With r2SCAN+rVV10, we obtain for Pca2₁ HfO2 (clamped to the polar phase's (111) plane at -2% biaxial strain, in its own lowest orientation) an effective CN of Hf of 6.8, an average length of bonds to Hf of 2.117 Å, an effective CN of O of 3.4 and an average length of bonds to O of 2.116 Å.